crystal & case & functional & remark & result \\
\hline
defect complex of C_O and H near the interface of amorphous SiO$_2$ on amorphous InGaZnO$_4$ & within non-crystalline InGaZnO$_4$, 2.2 Å from interface no. 2 & TASK & one site in one model; a metastable level in HSE06; the glass itself may hold the carrier; the passivant doesn't stay bonded at the defect; includes a wider rearrangement of the stack; an unsure charge correction; the same calculation in HSE06 missed its lab check & (+7/+5) charge transition level above the a-InGaZnO$_4$ VBM 2.44 eV; (+4/+3) charge transition level above the a-InGaZnO$_4$ VBM 0.90 eV \\
a Ga vacancy with added 2 H near the interface of amorphous Al2O3 on amorphous InGaZnO4 & 2.2 Å into the amorphous InGaZnO4 from interface 1 & TASK & one site in one model; one charge is only metastable; the glass itself may hold the carrier; the passivant doesn't stay bonded at the defect; includes a wider rearrangement of the stack; an unsure charge correction; the same calculation in HSE06 missed its lab check & (+5/+1) charge transition level above the a-InGaZnO$_4$ VBM -0.11 eV \\
an O vacancy near the interface of amorphous HfO2 on amorphous InGaZnO4 & 0.8 Å into the amorphous InGaZnO4 from interface 1 & HSE06 & one site in one model; one charge is only metastable; the glass itself may hold the carrier; a nearby site is lower; a lower state of another sort isn't counted; includes a wider rearrangement of the stack; a lower structure may be missing; this method missed its lab check & (+2/0) charge transition level above the a-InGaZnO$_4$ VBM 3.52 eV \\